## HfTa3O8 in Pmmm
TPSS results
density of states within about 0.4 eV of the Fermi level: 0.397 states/eV per atom

## Mn3Co4Ni5 in Amm2, neutral Mn-on-Co antisite (next to 2 Co, 4 Mn and 6 Ni), 24-atom cell
r2SCAN results
density of states within about 0.4 eV of the Fermi level: 0.651 states/eV per atom
spin polarisation near the Fermi level: -42.63 %
net spin moment of the cell: 44.5 μB
largest spin moment on one atom: 3.632 μB

## VMoO5 in P4/n, Zr substituting for Mo, 1 in 4
PBEsol results
density of states within about 0.4 eV of the Fermi level: 0.214 states/eV per atom
net spin moment of the cell: 0.000 μB
largest spin moment on one atom: 0.000 μB

## Cu6Ca3As3SbP2 in P31m
r2SCAN results
density of states within about 0.4 eV of the Fermi level: 0.598 states/eV per atom
energy of mixing from CaCu2AsSb and CaCu2AsP in the P3m1 structure: 4.812 meV/atom

## Zn4CaSi3 in P4/mmm, neutral native Ca interstitial (Ca_i), 32-atom cell
BEEF-vdW results
density of states within about 0.4 eV of the Fermi level: 0.227 states/eV per atom

## rock-salt TiC in Fm-3m
mBEEF results
density of states within about 0.4 eV of the Fermi level: 0.136 states/eV per atom

## NiBa2Ge in R3m, neutral Ba vacancy (V_Ba) (site 2 of 2), 28-atom cell
PBEsol results
density of states within about 0.4 eV of the Fermi level: 0.884 states/eV per atom

## NiPd2Sc in P4/mmm
r2SCAN results
density of states within about 0.4 eV of the Fermi level: 0.646 states/eV per atom
spin polarisation near the Fermi level: -49.25 %
largest spin moment on one atom: 0.446 μB

## Al4InZn3Sr2 in P-4m2, neutral Al vacancy (V_Al) (site 3 of 3), 30-atom cell
r2SCAN+D3(BJ) results
density of states within about 0.4 eV of the Fermi level: 0.347 states/eV per atom

## MgPt3 in Pm-3m
OFR2 results
density of states within about 0.4 eV of the Fermi level: 0.764 states/eV per atom

## CuNiYMg in F-43m, neutral Ni vacancy (V_Ni), 32-atom cell
r2SCAN results
density of states within about 0.4 eV of the Fermi level: 0.642 states/eV per atom

## WPO5 in C2/c
HSE06 results
density of states within about 0.4 eV of the Fermi level: 0.271 states/eV per atom

## GaZnAg in P3m1
LDA results
remark: doubtful
density of states within about 0.4 eV of the Fermi level: 0.326 states/eV per atom

## Ni5Pt3 in C2/m
LDA results
density of states within about 0.4 eV of the Fermi level: 1.578 states/eV per atom
spin polarisation near the Fermi level: -49.43 %
largest spin moment on one atom: 0.730 μB

## Ni4Ta5P4 in P-1, neutral P vacancy (V_P), 26-atom cell
HSE06 results
density of states within about 0.4 eV of the Fermi level: 0.336 states/eV per atom

## NbHf2C3 in I4/mmm, neutral Hf vacancy (V_Hf), 30-atom cell
mBEEF results
density of states within about 0.4 eV of the Fermi level: 0.224 states/eV per atom

## FePdNi6 in P-6m2, neutral Ni vacancy (site 2 of 2), 24-atom cell
HISS results
remark: doubtful: the cells may be in different spin or electronic states, so their differences needn't come from the stated change
density of states within about 0.4 eV of the Fermi level: 0.216 states/eV per atom
spin polarisation near the Fermi level: -14.02 %
net spin moment of the cell: 25.75 μB

## Au6LaSi2 in P4/mmm
r2SCAN+D4 results
density of states within about 0.4 eV of the Fermi level: 0.352 states/eV per atom

## ordered Sn0.5Si1.5GeC in P3m1, neutral Sn vacancy (V_Sn) (site 2 of 2), 48-atom cell
LDA results
density of states within about 0.4 eV of the Fermi level: 0.178 states/eV per atom

## ZnCa2SrN in P4/mmm, neutral native N interstitial (N_i), 30-atom cell
PBEsol results
density of states within about 0.4 eV of the Fermi level: 0.628 states/eV per atom

## VCo3 in Pm-3m
rev-vdW-DF2 results
density of states within about 0.4 eV of the Fermi level: 1.013 states/eV per atom

## Sn2Al3ZnCa3 in P31m
r2SCAN-L results
density of states within about 0.4 eV of the Fermi level: 0.322 states/eV per atom

## Zn2Ru2CaB in P4/mmm, neutral Ru vacancy (V_Ru), 24-atom cell
r2SCAN results
density of states within about 0.4 eV of the Fermi level: 0.575 states/eV per atom

## Fe4CoAl in P4/mmm
r2SCAN results
density of states within about 0.4 eV of the Fermi level: 0.579 states/eV per atom
spin polarisation near the Fermi level: -48.39 %
largest spin moment on one atom: 2.910 μB

## γ-Rh2SrAs2, Sb substituting for As (Sb_As), 1 in 10
r2SCAN results
density of states within about 0.4 eV of the Fermi level: 0.669 states/eV per atom

## ZnIrY in P31m, Sc substituting for Y (Sc_Y), 1 in 9
optPBE-vdW results
density of states within about 0.4 eV of the Fermi level: 0.472 states/eV per atom

## Sn3InAg12 in P4/mmm, neutral Ag vacancy (V_Ag) (site 2 of 5), 32-atom cell
vdW-DF results
density of states within about 0.4 eV of the Fermi level: 0.342 states/eV per atom

## IrTa8 in I4/mmm
HSEsol results
density of states within about 0.4 eV of the Fermi level: 0.752 states/eV per atom

## Ru6WTa in P4/mmm, neutral W on the Ru site (W_Ru) (next to 8 Ru, 2 Ta and 2 W), 32-atom cell
HSE06 results
density of states within about 0.4 eV of the Fermi level: 0.795 states/eV per atom

## Nb3N in Pnma, Hf substituting for Nb (Hf_Nb) (14-fold site), 1 in 24
N12 results
density of states within about 0.4 eV of the Fermi level: 0.575 states/eV per atom

## Pt2RuSc3 in P4/mmm
MS-B86bl results
density of states within about 0.4 eV of the Fermi level: 0.399 states/eV per atom

## Ga2Ca3Ge2 in Immm, neutral Ge vacancy (V_Ge), 35-atom cell
PBEsol results
density of states within about 0.4 eV of the Fermi level: 0.388 states/eV per atom